{"formula": "In₅Sb₃Se₃", "sg": "Pmm2, No. 25", "xc": "r2SCAN", "lowest optical phonon at the zone centre (negative if imaginary) [cm⁻¹]": 26.91}